Simulation summary

We ran PBEsol on interstitial Ni (Ni<sub>i</sub>) diffusion in alpha-Al<sub>2</sub>O<sub>3</sub> (space group #167) (path: the lowest for long-range travel, charge 0) (remark: not checked against measurements) and found that its migration energy barrier is 1.49 eV, its volume of migration, defined as +∂E<sub>m</sub>/∂p is 4.9 Å3, its slope of migration energy vs. tensile biaxial strain in the (001) plane is -171 meV/%, its lowest (signed) strain coefficient of the migration energy among orientations, under uniaxial tension along [100] is -106 meV/% and its (∂E<sub>m</sub>/∂ε)_max over orientations, uniaxial stress along [100], tension positive is -9 meV/%.
We ran RPBE on the Si adatom on Si-terminated fluorite CoSi2(311) (ideal cut, lowest-energy termination) (remark: the same calculation in r2SCAN missed its lab check on pure metals' adatoms; this ideal face wouldn't be stable in equilibrium) and found that its migration energy barrier in the [0-11] direction is 0.63 eV and its migration energy barrier transverse to [0-11] is 0.89 eV.
When a native Re interstitial in AlRe<sub>2</sub> (space group #139) is calculated with PBEsol (remark: the same calculation in r2SCAN missed its lab check on diffusion in compounds; a lower path may exist), the migration barrier perpendicular to the c axis is 0.78 eV, the Q⊥c (formation plus migration), stoichiometric crystal at 300 °C is 8.97 eV, the migration energy in the basal plane, referenced to the lowest-energy metastable state on the migration path is 0.30 eV, the migration energy along the c axis is 0.79 eV and the c-axis diffusion activation energy Q, E<sub>f</sub> + E<sub>m</sub>, stoichiometric composition at 300 °C is 8.97 eV.
We ran PBEsol on diffusion of the Sc vacancy along the coincidence interface of Al3Sc(111) with N-terminated TiN(111) (matched at 1:4 surface cells, rotated by 0°, TiN strained by -3.4% and -3.4%) (remark: the same calculation in r2SCAN missed its lab check; an idealized interface) and found that its energy barrier to migration along [10-1] is 2.64 eV, its energy barrier to migration along [-12-1] is 2.64 eV, its excess migration barrier over bulk for the easiest direction is -0.88 eV and its migration barrier in the easiest direction minus the bulk's, plus the segregation energy is -1.14 eV.
When diffusion of the Al self-interstitial in bulk RuAl is calculated with PBEsol (remark: the same calculation in r2SCAN missed its lab check; the defect's lowest form includes an antisite, and might come apart; a path might leave an antisite behind), the activation energy for migration is 0.33 eV.
We ran r²SCAN on the Si vacancy defect on the CrB-type ZrSi(001) surface terminated by both Si and Zr atoms (ideal bulk-truncated surface) (remark: this method missed its lab check on pure metals' adatoms; may depend on the cell's size; uses lower magnetic states in which it wasn't relaxed; this ideal face wouldn't be stable in equilibrium) and found that its migration energy barrier in the [100] direction is 1.17 eV, its sum of formation and migration energies for diffusion along [100], stoichiometric composition at 300 °C is 2.88 eV, its migration energy barrier transverse to [100] is 2.91 eV and its diffusion activation energy Q = E<sub>f</sub> + E<sub>m</sub> across [100], stoichiometric crystal at 300 °C is 4.62 eV.
When the Al vacancy on Al/Ni-terminated D513 Ni2Al3(01-11) (most stable termination, unreconstructed) is calculated with PBEsol (remark: the same calculation in r2SCAN missed its lab check on pure metals' adatoms; its lowest form is Ni vacancy plus Ni on Al's site; a lower form of the defect may exist; this ideal face wouldn't be stable in equilibrium), the migration energy barrier in the [100] direction is 0.66 eV, the sum of formation and migration energies for diffusion along [100], stoichiometric composition at 300 °C is 2.08 eV, the migration barrier along [100] relative to the lowest metastable state on the path is 0.47 eV, the migration energy barrier transverse to [100] is 1.63 eV, the diffusion activation energy Q = E<sub>f</sub> + E<sub>m</sub> across [100], stoichiometric crystal at 300 °C is 3.05 eV and the hopping barrier across [100] measured from the deepest metastable state on the hop path is 1.44 eV.
When diffusion of the Cu vacancy along the coincidence interface of Al-terminated θ-CuAl2(001) with TiN(001) (commensurate 1:4 interface supercell, rotated 0°, TiN strained 0.3%/0.3%) is calculated with r²SCAN (remark: this method missed its lab check; an idealized interface), the energy barrier to migration along [010] is 1.20 eV, the energy barrier to migration along [-100] is 1.20 eV, the excess migration barrier over bulk for the easiest direction is 0.36 eV and the migration barrier in the easiest direction minus the bulk's, plus the segregation energy is 0.42 eV.
We ran r²SCAN on interstitial Ti (Ti<sub>i</sub>) diffusion in MoSi<sub>2</sub> (space group #139) (remark: not checked against measurements) and found that its E<sub>m</sub> in the (001) plane is 1.23 eV and its migration barrier in all three dimensions is 3.23 eV.
When vacancy-mediated Co diffusion in HfN (space group #225) (occupying the Hf lattice site, associated with a missing Hf atom) is calculated with PBEsol on r2SCAN geometries (remark: not checked against measurements; activation energies built on it missed their lab check), the migration barrier in all three dimensions is 3.11 eV and the peak energy of the highest impurity–vacancy exchange step, measured from the most strongly bound impurity–vacancy pair is 3.11 eV.
When interstitial Sn (Sn<sub>i</sub>) diffusion in wurtzite AlN (space group #186) (path: the lowest for long-range travel within one plane, charge 0) is calculated with PBEsol (remark: depends on the cell's size; not checked against measurements), the migration energy barrier is 1.22 eV.
We ran r²SCAN on Pt vacancy in Pt2Si (space group I4/mmm) (remark: this method missed its lab check on diffusion in compounds) and found that its migration barrier perpendicular to the c axis is 1.27 eV, its Q⊥c (formation plus migration), stoichiometric crystal at 300 °C is 2.43 eV, its migration energy along the c axis is 1.82 eV and its c-axis diffusion activation energy Q, E<sub>f</sub> + E<sub>m</sub>, stoichiometric composition at 300 °C is 2.99 eV.
When diffusion of the Re<sub>Ti</sub>-V<sub>Ti</sub> complex in hcp Ti (path: the lowest for long-range travel within one plane) is calculated with RPBE, the migration energy barrier is 0.75 eV.
We ran PBEsol on an adsorbed Hf atom on Al/Hf-terminated HfAl(111) (CrB type) (most stable termination, unreconstructed) (remark: the same calculation in r2SCAN missed its lab check on pure metals' adatoms; its lowest form is Hf on Al's site plus Al adatom) and found that its migration energy barrier in the [10-1] direction is 1.06 eV, its sum of formation and migration energies for diffusion along [10-1], stoichiometric composition at 300 °C is 2.19 eV, its migration barrier along [10-1] relative to the lowest metastable state on the path is 0.76 eV and its energy of the saddle point for diffusion in the [10-1] direction with respect to the unreconstructed defect is 0.75 eV.
When Ni migration by the interstitial mechanism in diamond cubic Si (space group Fd-3m) (path: the lowest for long-range travel, charge 0) is calculated with r²SCAN, the migration energy barrier is 0.14 eV.
When the Al vacancy in Al<sub>2</sub>Cu (space group #140) is calculated with r²SCAN (remark: this method missed its lab check on diffusion in compounds), the migration barrier perpendicular to the c axis is 0.57 eV, the Q⊥c (formation plus migration), stoichiometric crystal at 300 °C is 1.79 eV, the migration energy along the c axis is 0.57 eV and the c-axis diffusion activation energy Q, E<sub>f</sub> + E<sub>m</sub>, stoichiometric composition at 300 °C is 1.79 eV.
When interstitial Ge (Ge<sub>i</sub>) diffusion in wurtzite GaN (space group #186) (path: the lowest for long-range travel within one plane, charge +2) is calculated with PBEsol (remark: not checked against measurements), the migration energy barrier is 0.79 eV.
We ran PBEsol on Mo on Al's site paired with one Al vacancy in Al8Mo3 (space group C2/m) (cell with β = 101°) (remark: the same calculation in r2SCAN missed its lab check on diffusion in compounds; a lower path may exist; the path runs obliquely to this direction) and found that its migration energy along the c axis is 2.36 eV, its c-axis diffusion activation energy Q, E<sub>f</sub> + E<sub>m</sub>, stoichiometric composition at 300 °C is 5.01 eV and its migration barrier along the c axis relative to the lowest metastable state on the path is 1.85 eV.
We ran PBEsol on interstitial Al in Al3Zr (space group I4/mmm) (D023 structure) (remark: the same calculation in r2SCAN missed its lab check on diffusion in compounds; a lower path may exist) and found that its migration energy along the c axis is 1.35 eV and its c-axis diffusion activation energy Q, E<sub>f</sub> + E<sub>m</sub>, stoichiometric composition at 300 °C is 3.72 eV.
We ran r²SCAN on Al-Ti divacancy in TiAl<sub>3</sub> (space group #139) (tetragonal D0_22-ordered, space group I4/mmm (No. 139)) (remark: this method missed its lab check on diffusion in compounds; a lower path may exist; uses lower magnetic states in which it wasn't relaxed) and found that its migration energy along the c axis is 2.35 eV and its c-axis diffusion activation energy Q, E<sub>f</sub> + E<sub>m</sub>, stoichiometric composition at 300 °C is 5.80 eV.
We ran r²SCAN on vacancy-mediated Rh diffusion in Mo (space group #229) (occupying the Mo lattice site, associated with a missing Mo atom) (remark: not checked against measurements) and found that its migration barrier in all three dimensions is 1.33 eV, its peak energy of the highest impurity–vacancy exchange step, measured from the most strongly bound impurity–vacancy pair is 0.97 eV and its E<sub>b</sub>(solute–vacancy), with E<sub>b</sub> > 0 for attraction is 0.56 eV.
We ran RPBE on r2SCAN geometries on vacancy-mediated Si diffusion in Ru (space group #194) (occupying the Ru lattice site, associated with a missing Ru atom) (remark: not checked against measurements) and found that its E<sub>m</sub> in the (001) plane is 1.60 eV, its E<sub>m</sub> (3D), upper bound is 1.61 eV, its peak energy of the highest impurity–vacancy exchange step, measured from the most strongly bound impurity–vacancy pair is 0.58 eV and its E<sub>b</sub>(solute–vacancy), with E<sub>b</sub> > 0 for attraction is 0.30 eV.
When vacancy-mediated Si diffusion in Ti<sub>2</sub>N (space group #136) (occupying the Ti lattice site, associated with a missing Ti atom) is calculated with r²SCAN (remark: not checked against measurements; activation energies built on it missed their lab check), the migration barrier in all three dimensions is 2.26 eV and the peak energy of the highest impurity–vacancy exchange step, measured from the most strongly bound impurity–vacancy pair is 2.18 eV.
When the Ti vacancy on Si/Ti-terminated FeB-type TiSi(110) (ideal cut) is calculated with PBEsol (remark: the same calculation in r2SCAN missed its lab check on pure metals' adatoms; a lower path may exist; uses lower magnetic states in which it wasn't relaxed; another, rearranged cut of this plane is lower; this ideal face wouldn't be stable in equilibrium), the migration energy barrier in the [001] direction is 2.69 eV, the sum of formation and migration energies for diffusion along [001], stoichiometric composition at 300 °C is 3.05 eV, the migration energy barrier transverse to [001] is 3.67 eV and the diffusion activation energy Q = E<sub>f</sub> + E<sub>m</sub> across [001], stoichiometric crystal at 300 °C is 4.03 eV.